Simulation summary

rhombohedral SrPtAl₂ (space group R3̄m, no. 166)
functional: PBEsol
Debye temperature derived from elastic moduli: 285.8 K

orthorhombic SrAu₂SnS₄ (space group I222, no. 23)
functional: PBEsol
Debye temperature derived from elastic moduli: 116.0 K

orthorhombic Ag₂Al₂TeSe₃ (space group Fmm2, no. 42)
functional: r²SCAN
Debye temperature derived from elastic moduli: 211.0 K

tetragonal Ag₂ZnBr₄ (space group P4̄2m, no. 111)
functional: PBEsol
Debye temperature derived from elastic moduli: 110.1 K

tetragonal Ag₁₂In₂Sn (space group I4/m, no. 87)
functional: PET-OMat-S (machine-learned potential)
Debye temperature derived from elastic moduli: 169.4 K

monoclinic Sc₆ZnSe₅ (space group C2/m, no. 12)
functional: PBEsol
Debye temperature derived from elastic moduli: 379.1 K

monoclinic In₃PAs₂ (space group Pm, no. 6)
functional: PET-OMat-S (machine-learned potential)
Debye temperature derived from elastic moduli: 252.0 K

orthorhombic InPd₄Sb₃ (space group Imm2, no. 44)
functional: PBEsol
Debye temperature derived from elastic moduli: 225.0 K

monoclinic Al₅P₃As₂ (space group Cm, no. 8)
functional: PET-OMat-S (machine-learned potential)
Debye temperature derived from elastic moduli: 461.2 K

monoclinic Ba₂CuAsO (space group P2₁/m, no. 11)
functional: PBEsol
Debye temperature derived from elastic moduli: 250.5 K

monoclinic Sc₂Al₃Ge₂ (space group C2/m, no. 12)
functional: r²SCAN
Debye temperature derived from elastic moduli: 497.8 K

orthorhombic KIn₂F₇ (space group Cmmm, no. 65)
functional: PET-MAD-S 1.6 (machine-learned potential)
Debye temperature derived from elastic moduli: 355.8 K

monoclinic Pd₄Cu₃Sn₂ (space group C2/m, no. 12)
functional: PBEsol
Debye temperature derived from elastic moduli: 288.9 K

orthorhombic Mn₃VCr₃Ru (space group Pmmm, no. 47)
functional: SevenNet-l3i5 (machine-learned potential)
Debye temperature derived from elastic moduli: 417.5 K

monoclinic BaCaPdAg (space group C2, no. 5)
functional: PBEsol
Debye temperature derived from elastic moduli: 182.8 K

BaCaPt3Cu (space group R3m)
functional: HSE06
Debye temperature derived from elastic moduli: 226.0 K